Computed values

crystal  case  functional  remark  result
4-layer stack of H-MoTe2 in AbA BaB AbA BaB stacking  stacking order: bottom → top, anions: uppercase  HSE06 on r²SCAN+rVV10 geometries  not checked against measurements  computed bandgap energy 1.31 eV
wurtzite GaN with B on 12.5% of the cation sites  stress-free, one quasi-random Ga42B6N48 cell  HSE  this method missed its lab check  computed bandgap energy (counting any defect levels) 3.58 eV
baddeleyite-type (P21/c) ZrO₂ with Sc substituting 6.25% of the cations, dopant-compensating vacancies on 1.56% of the O sites and additional uncompensated vacancies on 1.56% of the O sites  zero stress, one Zr₃₀Sc₂O₆₂ special quasirandom structure (SQS)  HSE06 on r²SCAN+rVV10 geometries  not checked against measurements  computed bandgap energy (counting any defect levels) 2.27 eV
o-HfO₂ (Pca21) with 12.5 cation % Al filled layer by layer into adjacent cation planes stacked along [001] and compensating vacancies at 3.12% of the O positions  lowest unconstrained ferroelectric switching pathway identified for 32 f.u., Hf₂₈Al₄O₆₂ supercell, zero external stress  HSE06 on r²SCAN+rVV10 geometries  -  computed bandgap energy (at the transition state) 5.69 eV